Simulation summary

| Formula | System | Functional | Remark | Concentration of defects at which the phonon thermal conductivity at 300 K falls by 10% [cm⁻³] | Concentration of defects at which the phonon thermal conductivity at 300 K falls by 50% [cm⁻³] |
|---|---|---|---|---|---|
| 4H-SiC | Cl interstitial (Clᵢ), 4H polytype, charge +1, no free-carrier scattering, averaged over directions | r2SCAN + T-matrix and Boltzmann transport | this method missed its lab check on dopants that give free carriers; the defect's scattering is probably a little low | 4.7e+18 | 9.4e+19 |